Computed values

At the r2SCAN+rVV10 with HSE06 band edges level, a ScF$_3$(110)/MgGeAs$_2$(110) heterostructure shows a valence offset (film less substrate) of -5.56 eV and a conduction offset (film less substrate) of 1.72 eV.

At the r2SCAN with HSE06 band edges level, the Mo/ZnS(110) interface (remark: this method failed a lab check: a barrier's change between two contacts on one III–V crystal; this method failed a lab check: a barrier's change between two nitrides or other such compounds on Si or Ge) shows an electron barrier of 1.44 eV and a hole barrier of 1.92 eV.